First-principles data

At the LAK on r2SCAN geometries level, a Zn atom (bonded to 4 O; 3.16 Å from the defect) at an O vacancy (charge 0; the missing O was bonded to 2 In, 1 Ga and 1 Zn; nearest metals Ga at 1.4 Å, In at 2.0 Å, Zn at 2.5 Å, In at 2.7 Å and Zn at 3.2 Å) in glassy InGaZnO4 (remark: such values missed their lab check; a learned potential made the glass) shows a ⁶⁷Zn quadrupole coupling C_Q (eQV_zz/h) of 16.4 MHz.